Formula, Space group, System, Theory, Remark, Result
"bare CoSi2(111), ending in a Si-Co-Si trilayer", -, "F atom (bonded to Mo, and to Si of the surface; one of 3 alike) of intact adsorbed MoF6, coverage 0.91 per nm²", PBEsol ΔSCF on r2SCAN+rVV10 geometries, "its lab check passed, but had no case like this; partly dissociated, with a bond stretched by over 18%; at best metastable, as a reacted form is lower", "EB(F 1s) (EF = 0, calibrated to one experimental line) 685.75 eV"
zinc blende gallium monoarsenide, F-43m, "nearest-neighbor O(As)–S(As) pair, charge +1, spin 1/2, about Cs symmetry, nucleus: As with 4 Ga at 2.45 to 2.46 Å, 6.23 Å from the atom with the most spin, mean of 2 alike", HSE, "this charge is never the stable one; rough, as it's sensitive to the k-mesh", arsenic-75 quadrupolar coupling constant CQ -6.30 MHz; asymmetry parameter η 0.44
"Ge(110), with one H on each top Ge atom", -, "etch step (*Ge)(*GeH)GeF2 + H2O(g) → (*Ge)GeF2(OH) + *GeH2 (H2O breaking the Ge-Ge chain bond; once the site has reacted with 1 HF), 1.36 nm² cell", r2SCAN+rVV10, -, ZPE correction to the activation energy from the adsorbed state -0.09 eV; ΔZPE (separated reactants → TS) -0.02 eV; ZPE correction to the reactant adsorption energy 0.07 eV; change in zero-point energy from the separated reactants to the product 0.01 eV
gas-phase dissociative ionization e⁻ + MgH(NEt2) → Mg(NEt2) + H⁺ + 2 e⁻, -, -, CCSD(T)//ωB97X-D3(BJ), not checked against measurements, thermochemical threshold at 0 K 16.63 eV
"hydroxylated monoclinic HfO2(001), with 7.6 bridging OH per nm²", -, "surface Hf atom (bonded to 6 O, and to O of the adsorbate; 1.1 Å below the adsorbate-free surface's top heavy atom) beside intact adsorbed acetic acid, coverage 0.95 per nm²", r2SCAN+rVV10, "at best metastable, as a reacted form is lower", d_min(Hf–O) 1.99 angstrom; longest Hf–O bond length 2.24 angstrom; Hf–O bond length to the adsorbate 2.29 angstrom
"Mo_Zn-doped Zn2SnO4 (P4122) at 12.5% site fraction, 3.1×10²¹ Mo/cm³", -, "charge-neutral periodic doping, site bonded to 6 oxygen atoms, cell fixed to the undoped r2SCAN lattice, no spin-orbit interaction", r²SCAN, not checked against measurements, "conduction-band shift ΔEc relative to the undoped crystal, aligned at the host cores -0.033 eV; spectral weight retained by the conduction band edge 94 %; Mo contribution to the conduction band minimum 4.0 %; exchange splitting of the conduction band minimum (minority minus majority spin) 0.041 eV"
amorphous phase of In-Ga-Zn-O with 2:1:1 cation stoichiometry, -, "In atom (bonded to 5 O; 3.17 Å from the defect) at an O vacancy holding one H (charge -1; as H on metal; the missing O was bonded to 3 In and 1 Zn; nearest metals Zn at 1.7 Å, In at 1.9 Å, In at 2.0 Å, In at 2.4 Å and Ga at 3.7 Å)", LAK on r2SCAN geometries, "such values missed their lab check, which had only other elements; a learned potential made the glass; it may ionize in a larger cell; metals trap two of the electrons, and in HSE06 such forms are almost never as stable as charge +1", QCC C_Q for In-115 -199 MHz
α-aluminum(III) oxide, R-3c, "nearest-neighbor F(O)–Ge(Al) pair, charge -1, spin 1/2, about C1 symmetry, nucleus: Al with 6 O at 1.87 to 2.03 Å, 3.03 Å from the atom with the most spin", HSE, this charge is never the stable one; the isotropic part lacks core polarization, ²⁷Al principal hyperfine constant Aii (smallest in magnitude) 15.0 MHz; intermediate-magnitude principal component of A(²⁷Al) 15.0 MHz; largest-magnitude principal value of the ²⁷Al hyperfine tensor 25.7 MHz
hafnon (hafnium(IV) silicate), -, "vanadium substitutional on Hf, charge -2, spin 3/2, about C2v symmetry, nucleus: O with 1 Si at 1.60 Å, 1 Hf at 2.16 Å and 1 V at 2.22 Å, 2.22 Å from the atom with the most spin, mean of 2 alike", PBEsol on HSE06 geometries, -, Fermi contact hyperfine coupling a_iso of ¹⁷O -6.12 MHz; ¹⁷O dipolar hyperfine coupling T (A∥ = a_iso + 2T) -0.55 MHz; ¹⁷O CQ -2.55 MHz; ∫(ρ↑ − ρ↓) dV over the atom's Voronoi cell 0.031 electrons
Ru, #194, "interstitial O paired with Cl sitting off-centre in the Ru vacancy, 96-site supercell, pair separation 4.22 Å, 1 common host neighbor, Cl coordinated by 4 Ru and O by 4 Ru", r²SCAN, "not checked against measurements; may include binding to the vacancy beside Cl; the interaction reaches far, so further shells and periodic images may matter", Eb (positive if bound) 0.287 eV
4H-carborundum, P63mc, "nearest-neighbor Be(Si)–O(i) pair, 4H polytype, charge state 0, point group Cs", r²SCAN, -, "bond length r(Be–O) at the defect centre (96-site cell, one-point Brillouin-zone sampling) 1.496 angstrom; net spin magnetic moment 0 μB"
zincite (zinc monoxide), -, "Bi(Zn) center, spin-1/2 defect with charge +2 in a roughly C_3v configuration", PBEsol on HSE06 geometries, another electronic state than HSE06's; not a gapped ground state in this method, N↑ − N↓ summed over all Bi atoms 0.06 electrons; N↑ − N↓ summed over all O atoms 0.75 electrons; N↑ − N↓ summed over all Zn atoms 0.19 electrons
Ti5Si3, P63/mcm, "Zr migration by the vacancy mechanism, on Ti's site, paired with a vacancy of Ti", optB86b-vdW on r2SCAN geometries, not checked against measurements; a structure wasn't relaxed in its final electronic state, solute–vacancy binding energy (positive = attractive) 0.02 eV
a single V adatom on Ir(111), -, -, r2SCAN+rVV10, -, minimum adatom–Ir distance at the TS of the lowest-barrier hop 2.22 angstrom; height above the topmost atom of the clean surface at the saddle point of the lowest-barrier hop 1.73 angstrom; q_Bader at the saddle point of the easiest hop 1.08 e; absolute Hirshfeld spin moment of the adatom at the saddle point of the easiest hop 0.90 μB
V2AlC (vanadium aluminium carbide), P63/mmc, "MAX structure, stretched along [0001] with every other stress component held at zero", r²SCAN, -, V-Al bond length (most elongated bond of this type) under a tensile strain of 12.5% 2.983 angstrom; V-Al bond length (most elongated bond of this type) under a tensile strain of 15% 3.046 angstrom; V-Al bond length (most elongated bond of this type) under a tensile strain of 17.5% 3.111 angstrom; V-Al bond length (most elongated bond of this type) under a tensile strain of 20% 3.182 angstrom; V-Al bond length (most elongated bond of this type) under a tensile strain of 22.5% 3.256 angstrom; V-Al bond length (most elongated bond of this type) under a tensile strain of 25% 3.333 angstrom
diamond cubic elemental silicon, -, "nearest-neighbor Zn(Si)–O(i) pair, M_tot = 1 μ_B at q = -1, M_tot = 0 μ_B at q = -2", HSE06 + one-dimensional multiphonon theory, "the pair isn't bound at some charges; one vibration describes it poorly; from an extrapolated curve; other routes probably dominate; such values missed their lab check badly, and real capture can be far faster", "σp (direct multiphonon, 300 K, q = -2) 1.1e-23 cm²; σp (direct multiphonon, 450 K, q = -2) 2.3e-22 cm²; hole capture coefficient Cp at 300 K by direct multiphonon capture, initial charge state -2 1.7e-16 cm³/s; Ea(σp) near 300 K, q = -2 before capture 0.18 eV"